DFT results

a-InGaZnO (In:Ga:Zn = 3:1:2), In atom (bonded to 6 O; 2.88 Å from the defect) at interstitial H (charge -1; as a hydroxyl; nearest metals Zn at 2.3 Å, Zn at 2.5 Å, In at 2.6 Å, In at 2.6 Å and In at 2.9 Å)
functional: r2SCAN meta-GGA
remark: such values missed their lab check, which had only other elements; a learned potential made the glass; it may ionize in a larger cell; metals trap two of the electrons, and in HSE06 such forms are almost never as stable as charge +1; the sign means little, as η is near 1
nuclear quadrupole interaction constant C_Q(¹¹⁵In): -284 MHz
quadrupolar asymmetry parameter ηQ: 0.92

W (110), bare, MoCl5 adsorbed on a full inhibitor layer of trimethoxy(phenyl)silane (bound by SiPh(OMe)3 → SiC9H13O3* + ½ H2; 1.3 per nm²), less one molecule per cell,, 1.48 nm² of surface per supercell
functional: rev-vdW-DF2//r²SCAN+rVV10
remark: not checked against measurements
adsorption energy of the intact molecule, negative when bound: -6.26 eV